DFT results

When a neutral Se-on-C antisite in Hf2CSe [P63/mmc] (32-atom cell) is calculated with r2SCAN+SOC, the DOS within ~0.4 eV of E_F is 0.275 states/eV per atom.

When a neutral Si interstitial in Ca2Pt3NiSi4 [P-4m2] (30-atom cell) is calculated with HSE06 hybrid DFT, the DOS within ~0.4 eV of E_F is 0.310 states/eV per atom.

We ran AM05 on Sr₂TiNbB₈ [Immm] and found that its DOS within ~0.4 eV of E_F is 0.308 states/eV per atom.

When a neutral Pd vacancy in HfPd2P2 [P-3m1] (30-atom cell) is calculated with GGA-PBEsol, the DOS within ~0.4 eV of E_F is 0.549 states/eV per atom.

We ran GGA-PBEsol on a Ti(Zr) center (12-fold site) in Zr₃Ni₄Si₄ [Immm] (1 in 9) and found that its DOS within ~0.4 eV of E_F is 0.432 states/eV per atom.

We ran GGA-PBEsol on a neutral V(Si) center (next to 3 Ru and 6 Zr) in ZrRuSi [Cc] (36-atom cell) and found that its DOS within ~0.4 eV of E_F is 0.513 states/eV per atom.

When a neutral V(Ag) center (10-fold site) in Ag₆ZnSn₂ [Immm] (27-atom cell) is calculated with HSE06 hybrid DFT, the DOS within ~0.4 eV of E_F is 0.312 states/eV per atom.

We ran r2SCAN meta-GGA on a neutral V(In) center in Y₆In₂CO [Fm-3m] (30-atom cell) and found that its DOS within ~0.4 eV of E_F is 0.622 states/eV per atom.